Simulation summary

DD-PBE0 on HSE06 geometries predicts that the complex formed by a F-on-O substitution and a Ti-on-Hf substitution in HfZrO4 (space group Pc) (polar orthorhombic phase, Hf and Zr in alternate (001) planes, charge -1, spin 1, on the O site with 2 Hf and 1 Zr at a mean 2.11 Å, about C1 symmetry, nucleus: Zr with 7 O at 2.05 to 2.26 Å, 3.89 Å from the atom with the most spin) (remark: not checked against measurements; the sign means little, as η is near 1) has a quadrupole interaction constant eQV_zz/h for zirconium-91 of 15.5 MHz.
HSE06 gives the complex formed by a Hf-on-Zr substitution and a Mg-on-Zr substitution in monoclinic ZrO2 (space group P21/c) (charge -1, spin 1/2, about C1 symmetry, nucleus: Zr with 7 O at 2.03 to 2.25 Å, 2.2 Å from the atom with the most spin) (remark: this charge is never the stable one) a quadrupole interaction constant eQV_zz/h for zirconium-91 of 16.8 MHz, a ηQ of 0.68, a N↑ − N↓ in the atom's Voronoi cell of -0.012 electrons, a PAW-sphere s spin population of the atom of -0.003 electrons, a PAW-sphere p spin population of the atom of -0.001 electrons and a Nd↑ − Nd↓ in the atom's PAW sphere of -0.010 electrons.
r²SCAN on HSE06 geometries predicts that the complex formed by a Zr-on-In substitution and an In monovacancy in bixbyite In2O3 (charge -1, spin 1/2, on the In site with 6 O at a mean 2.18 Å and the In site with 6 O at a mean 2.19 Å, about C1 symmetry, nucleus: Zr with 6 O at 1.97 to 2.26 Å, part of the defect, 5.37 Å from the atom with the most spin) (remark: this charge is never the stable one; the sign means little, as η is near 1) has a quadrupole interaction constant eQV_zz/h for zirconium-91 of 37.1 MHz.
HSE06 gives Zn on Al's site next to Zr on Al's site in wurtzite AlN (space group P63mc) (charge -1, spin 1/2, about Cs symmetry, nucleus: Zr with 5 N at 1.99 to 2.70 Å, part of the defect and with the most spin) (remark: not checked against measurements) a quadrupole interaction constant eQV_zz/h for zirconium-91 of -25.8 MHz and a ηQ of 0.31.
HSE06 gives the complex formed by a Sc-on-Hf substitution and a Zr-on-Hf substitution in polar orthorhombic HfO2 (space group Pca21) (charge 0, spin 1/2, about C1 symmetry, nucleus: Zr with 7 O at 2.02 to 2.29 Å, part of the defect, 3.73 Å from the atom with the most spin) (remark: the electron may be partly the host's own) a quadrupole interaction constant eQV_zz/h for zirconium-91 of 20.8 MHz, a ηQ of 0.87 and a N↑ − N↓ in the atom's Voronoi cell of -0.001 electrons.
r²SCAN on HSE06 geometries predicts that a Zr-on-Ga substitution in zinc-blende GaP (space group F-43m) (charge -1, spin 1, about Td symmetry, nucleus: Zr with 4 P at 2.51 to 2.52 Å, part of the defect and with the most spin) (remark: not checked against measurements) has a quadrupole interaction constant eQV_zz/h for zirconium-91 of 0.00 MHz.
PBEsol on HSE06 geometries gives the complex formed by a C-on-Al substitution and a Zr-on-Al substitution in alpha-Al2O3 (space group R-3c) (charge -1, spin 1/2, about C1 symmetry, nucleus: Zr with 7 O at 1.91 to 2.82 Å and 1 C at 2.24 Å, part of the defect, 2.24 Å from the atom with the most spin) (remark: this charge is never the stable one) a quadrupole interaction constant eQV_zz/h for zirconium-91 of -64.2 MHz and a N↑ − N↓ in the atom's Voronoi cell of 0.098 electrons.
r²SCAN on HSE06 geometries gives Y on Zr's site next to interstitial H in ZrSiO4 (space group I41/amd) (charge -1, spin 1/2, about C1 symmetry, nucleus: Zr with 8 O at 2.16 to 2.35 Å and 1 H at 2.55 Å, with the most spin) (remark: not checked against measurements; this charge is never the stable one) a quadrupole interaction constant eQV_zz/h for zirconium-91 of -43.0 MHz.
DD-PBE0 on HSE06 geometries predicts that Al on Si's site next to Zr on Si's site in alpha-quartz SiO2 (space group P3221) (charge 0, spin 1/2, about C1 symmetry, nucleus: Zr with 4 O at 1.90 to 2.03 Å, part of the defect, 2.03 Å from the atom with the most spin) (remark: HSE06, which gave the structure, may spread the hole too far) has a quadrupole interaction constant eQV_zz/h for zirconium-91 of -19.3 MHz and a N↑ − N↓ in the atom's Voronoi cell of -0.004 electrons.
HSE06 gives Zn on Ga's site next to Zr on Ga's site in β-Ga2O3 (space group C2/m) (charge +1, spin 1/2, on the Ga site with 4 O at a mean 1.84 Å and the Ga site with 6 O at a mean 2.00 Å, about C1 symmetry, nucleus: Zr with 6 O at 1.97 to 2.21 Å, part of the defect, 4.67 Å from the atom with the most spin) a quadrupole interaction constant eQV_zz/h for zirconium-91 of -43.1 MHz, a ηQ of 0.71 and a N↑ − N↓ in the atom's Voronoi cell of 0.000 electrons.
DD-PBE0 on HSE06 geometries predicts that the complex formed by a Zr-on-La substitution and an O monovacancy in hexagonal La2O3 (charge 0, spin 1/2, on the O site with 4 La at a mean 2.39 Å, about Cs symmetry, nucleus: Zr with 4 O at 2.06 to 2.24 Å, part of the defect and with the most spin) (remark: not checked against measurements; this charge is never the stable one) has a quadrupole interaction constant eQV_zz/h for zirconium-91 of -78.7 MHz.